Calculated properties

Co (cobalt metal) (space group Fd3̄m, #227), (001) slab, 4.3 Å thick film by PBEsol => WF 4.4 eV; vs expt.: Co (phase not stated): work function 5 eV (typical literature value)
AlInO₃ (space group R32, #155) by r2SCAN => enthalpy of formation -2.5 eV per atom
Hf2Zr2C3N (space group R3m), neutral C vacancy (next to 3 Hf and 3 Zr), 32-atom cell, from the pure elements by r2SCAN => formation energy 2.1 eV
Hg₂SSe(101̄0) surface (space group P6₃mc, #186), 11.3 Å thick film by HSE06 => theoretical E_gap 0.9 eV